Compound & Symmetry & System & Method & Remark & Result \\
\hline
TiNiZnIn & F-43m & neutral Zn vacancy, 32-atom cell & DFT (PBEsol) & - & density of states within about 0.4 eV of the Fermi energy 0.523 states/eV per atom \\
Cs$_2$K$_2$ZnSb$_2$ & R$\bar{3}$m & Va$_\text{Zn}^{×}$ center, 28-atom cell, chemical potentials of the pure elements & hybrid DFT (HSE06) & doubtful: it includes the strain energy of another functional's geometry & formation energy 1.26 eV \\
Ca$_2$LaNbO$_6$ & Pc & Ta$_\text{Nb}$ center, 1 in every 4 substituted & DFT-LDA & - & calculated largest spacing between adjacent energy levels near the Fermi level 3.516 eV; calculated energy gap between occupied and unoccupied states 3.516 eV \\
K$_2$LiGaAs$_2$ & Cmce & - & PET-OMat-S (machine-learned potential) & - & formation energy per atom -0.58 eV atom⁻¹ \\
SrLa$_3$Zn$_2$ & P4/mmm & - & PET-OMat-S (machine-learned potential) & - & Hill-averaged shear modulus G$_H$ 16.88 GPa; Young's modulus (Voigt–Reuss–Hill average) 41.83 GPa; C11 51.51 GPa; C12 21.39 GPa; C13 17.09 GPa; C33 33.36 GPa \\
MoPtNi$_2$ & I4/mmm & Va$_\text{Ni}^{×}$ center, 32-atom cell, chemical potentials of the pure elements & r2SCAN+rVV10 & - & formation energy 1.71 eV \\
ZrRhAu & I4mm & Cu substituting for Rh, 1 in 9 & SevenNet-0 (machine-learned potential) & - & substitution energy E$_{sub}$ 0.83 eV \\
MgZn2-type BaMg$_2$ & - & La$_\text{Ba}$ center, 1 in every 12 substituted & optB88-vdW & doubtful: it includes the strain energy of another functional's geometry & substitution energy E$_{sub}$ 0.41 eV \\